Computed values

[r²SCAN+rVV10] R-stacked WS2(top)/MoS2(bottom) bilayer in the AbA CaC registry, stacking read from the bottom up, capitals denote anions, lattice-matched by strain, electrostatically doped in a symmetric double-gate geometry, carrier temperature 300 K, ions clamped (remark: not checked against measurements; rough if the carriers fill a light pocket): Fermi-level offset EF − Ev at a p-type sheet carrier concentration of 3×10¹³ cm⁻² = -72 meV, Fermi-level offset EF − Ev at a p-type sheet carrier concentration of 1×10¹³ cm⁻² = -11 meV, Fermi-level offset EF − Ev at a p-type sheet carrier concentration of 0.3×10¹³ cm⁻² = 30 meV, Fermi level relative to the conduction band minimum at an electron density of 0.3×10¹³ cm⁻² = -26 meV, Fermi level relative to the conduction band minimum at an electron density of 1×10¹³ cm⁻² = 15 meV, Fermi level relative to the conduction band minimum at an electron density of 3×10¹³ cm⁻² = 58 meV
[LDA on r²SCAN geometries] InP (P6_3mc), extrinsic SF on (0001): electron potential energy discontinuity at the fault, positive if higher on the cation-face side = -0.022 eV